Simulation summary

[DFT-PBEsol] Hf4In2CO (P-3m1, no. 164): minimum optical phonon frequency ω_min at the Γ point (imaginary modes negative) = 48.91 cm^-1
[PET-OMat-S (machine-learned potential)] Mg3Hg3Se4Te2 (P3m1, no. 156): minimum optical phonon frequency ω_min at the Γ point (imaginary modes negative) = 15.34 cm^-1
[DFT-HSE06] AlB2-type CaSi2, at 5 GPa: minimum optical phonon frequency ω_min at the Γ point (imaginary modes negative) = -42.43 cm^-1
[rVV10] Sn3TeSe5 (R3), +0.75% biaxial strain in the (0001) plane: minimum optical phonon frequency ω_min at the Γ point (imaginary modes negative) = 48.91 cm^-1
[MACE-MPA-0 (machine-learned potential)] Ti6InGa (P-6m2, no. 187), on the lattice of Ti6InBi: minimum optical phonon frequency ω_min at the Γ point (imaginary modes negative) = 89.46 cm^-1
[DFT-PBEsol] Ti3Mo5 (Cmmm, no. 65): minimum optical phonon frequency ω_min at the Γ point (imaginary modes negative) = 143.3 cm^-1, electron-phonon coupling constant λ = 0.861, mean free path of electrons at room temperature = 3.248 nm
[rVV10] β-SeO2, +1.6% biaxial strain in the (001) plane: minimum optical phonon frequency ω_min at the Γ point (imaginary modes negative) = 19.79 cm^-1
[DFT-r2SCAN] Li3H3I2ClBr3 (Cm, no. 8): minimum optical phonon frequency ω_min at the Γ point (imaginary modes negative) = 29.54 cm^-1, average electronic part of the relative permittivity = 2.810, static refractive index n(0) averaged over directions = 1.676
[DFT-PBEsol] Ni3O8 (R-3) (remark: not the ground state): minimum optical phonon frequency ω_min at the Γ point (imaginary modes negative) = 173.8 cm^-1
[DFT-r2SCAN] KRbH2F4 (I422, no. 97), at 2 GPa: minimum optical phonon frequency ω_min at the Γ point (imaginary modes negative) = 72.38 cm^-1, average electronic part of the relative permittivity = 1.944, static refractive index n(0) averaged over directions = 1.394, extraordinary minus ordinary refractive index = -0.017
[DFT-HSE06] Ni2AuSn2 (P3m1, no. 156), at 3 GPa: minimum optical phonon frequency ω_min at the Γ point (imaginary modes negative) = 73.26 cm^-1
[PET-OMat-S (machine-learned potential)] ZnAl4As4S (R3m, no. 160), on the lattice of ZnGa4As4S: minimum optical phonon frequency ω_min at the Γ point (imaginary modes negative) = 51.15 cm^-1